Formula  System  Method  Remark  Relative energy with respect to the wurtzite phase [meV per formula unit]
Mg+Ge co-substituted rocksalt GaN (cation-site fractions: 16.7% Mg, 16.7% Ge)  stress-free, Ga$_{32}$Mg$_8$Ge$_8$N$_{48}$ SQS supercell, one configuration  HSE06 on r2SCAN+rVV10 geometries  the same calculation in r2SCAN+rVV10 missed its lab check  719.6
layered hexagonal (held flat) Al0.67Sc0.33N with Zn on 2.08% of the cation sites and Si on 2.08% of the cation sites  stress-free, one quasi-random Al30Sc16SiZnN48 cell  PBEsol  not checked against measurements  45.9
layered hexagonal (held flat) AlN with Li on 2.08% of the cation sites and Ti on 4.17% of the cation sites  stress-free, one quasi-random Al45Ti2LiN48 cell  LDA  not checked against measurements  130.5
GaN, layered hexagonal, buckling suppressed by constraint, cation-site dopants Mg (12.5%) and Mo (4.17%)  stress-free, Ga$_{40}$Mg$_6$Mo$_2$N$_{48}$ SQS supercell, one configuration  r2SCAN  not checked against measurements  339.9
P-doped layered hexagonal Al$_{0.67}$Sc$_{0.33}$N, held flat, with P on 2.08% of anion sites  stress-free, Al$_{32}$Sc$_{16}$PN$_{47}$ SQS supercell, one configuration  PBEsol  not checked against measurements  79.9
AlN, layered hexagonal, buckling suppressed by constraint, cation-site dopants Mg (25%) and Sn (25%)  stress-free, Al$_{24}$Mg$_{12}$Sn$_{12}$N$_{48}$ SQS supercell, one configuration  r2SCAN  not checked against measurements  212.6
GaN, layered hexagonal, buckling suppressed by constraint, cation-site dopants Be (16.7%) and Ge (16.7%)  stress-free, Ga$_{32}$Be$_8$Ge$_8$N$_{48}$ SQS supercell, one configuration  r2SCAN+rVV10  not checked against measurements  469.6
sphalerite-type AlN with Ga and Y occupying 16.7% and 16.7% of the cation sublattice, respectively  stress-free, Al$_{32}$Ga$_8$Y$_8$N$_{48}$ SQS supercell, one configuration  PBEsol  not checked against measurements  49.5
B3-type Zn$_{0.67}$Mg$_{0.33}$O:Sc with cation-site occupancies of 8.33% Sc and 4.17% compensating vacancies  stress-free, Zn$_{26}$Mg$_{16}$Sc$_4$O$_{48}$ SQS supercell, one configuration  LDA  not checked against measurements  54.5
rock salt Al0.67Sc0.33N with Zn on 4.17% of the cation sites and Si on 4.17% of the cation sites  stress-free, one quasi-random Al28Sc16Si2Zn2N48 cell  r2SCAN+rVV10  this method missed its lab check  141.6
GaN, layered hexagonal, buckling suppressed by constraint, cation-site dopants Mg (6.25%) and W (2.08%)  stress-free, Ga$_{44}$Mg$_3$WN$_{48}$ SQS supercell, one configuration  HSE06 on r2SCAN+rVV10 geometries  not checked against measurements  415.7
AlN, layered hexagonal, buckling suppressed by constraint, cation-site dopants Be (16.7%) and Ti (16.7%)  stress-free, Al$_{32}$Be$_8$Ti$_8$N$_{48}$ SQS supercell, one configuration  HSE06 on r2SCAN+rVV10 geometries  not checked against measurements  137.0
Li+P co-substituted rocksalt AlN (cation-site fractions: 8.33% Li, 8.33% P)  stress-free, Al$_{40}$Li$_4$P$_4$N$_{48}$ SQS supercell, one configuration  LDA  the same calculation in r2SCAN+rVV10 missed its lab check  107.8
Ca+Sn co-substituted rocksalt AlN (cation-site fractions: 25% Ca, 25% Sn)  stress-free, Al$_{24}$Ca$_{12}$Sn$_{12}$N$_{48}$ SQS supercell, one configuration  r2SCAN+rVV10  this method missed its lab check  201.6
zinc-blende-type Zn$_{0.67}$Mg$_{0.33}$O alloyed with Ca at a cation fraction of 8.33%  stress-free, Zn$_{28}$Mg$_{16}$Ca$_4$O$_{48}$ SQS supercell, one configuration  r2SCAN  not checked against measurements  31.7
Li+Al co-substituted rocksalt ZnO (cation-site fractions: 8.33% Li, 8.33% Al)  stress-free, Zn$_{40}$Li$_4$Al$_4$O$_{48}$ SQS supercell, one configuration  r2SCAN  the same calculation in r2SCAN+rVV10 missed its lab check  130.9
Zr-substituted ZnO in the rocksalt structure (cation-site occupancy: 2.08% Zr, 2.08% compensating vacancies)  stress-free, Zn$_{46}$ZrO$_{48}$ SQS supercell, one configuration  LDA  the same calculation in r2SCAN+rVV10 missed its lab check  171.7
sphalerite-type AlN with B and Y occupying 4.17% and 4.17% of the cation sublattice, respectively  stress-free, Al$_{44}$B$_2$Y$_2$N$_{48}$ SQS supercell, one configuration  r2SCAN+rVV10  not checked against measurements  55.0
sphalerite-type GaN with Zn and W occupying 25% and 8.33% of the cation sublattice, respectively  stress-free, Ga$_{32}$Zn$_{12}$W$_4$N$_{48}$ SQS supercell, one configuration  r2SCAN  not checked against measurements  -40.3
rock salt Al0.75Sc0.25N with Ca on 2.08% of the cation sites and O on 2.08% of the anion sites  stress-free, one quasi-random Al35Sc12CaN47O cell  r2SCAN  the same calculation in r2SCAN+rVV10 missed its lab check  209.1
AlN, layered hexagonal, buckling suppressed by constraint, cation-site dopants Ga (12.5%) and Y (12.5%)  stress-free, Al$_{36}$Ga$_6$Y$_6$N$_{48}$ SQS supercell, one configuration  LDA  not checked against measurements  204.6
AlN, layered hexagonal, buckling suppressed by constraint, cation-site dopants Mg (25%) and Ge (25%)  stress-free, Al$_{24}$Mg$_{12}$Ge$_{12}$N$_{48}$ SQS supercell, one configuration  HSE06 on r2SCAN+rVV10 geometries  not checked against measurements  269.2
rock salt AlN with In on 8.33% of the cation sites and Lu on 8.33% of the cation sites  stress-free, one quasi-random Al40In4Lu4N48 cell  r2SCAN  the same calculation in r2SCAN+rVV10 missed its lab check  427.0
zinc blende GaN with Sr on 12.5% of the cation sites and Ge on 12.5% of the cation sites  stress-free, one quasi-random Ga36Sr6Ge6N48 cell  PBEsol  not checked against measurements  4.3